Calculated properties

crystal & system & functional & average distance between the defect S atom and 3 neighboring Ga atoms [angstrom] & net spin magnetic moment [μ_B] \\
\hline
hexagonal gallium nitride & Cd–S defect pair ($\mathrm{Cd_{Ga}}$–$\mathrm{S_{N}}$), charge 0, Cs symmetry & r²SCAN & 2.220 & 0 \\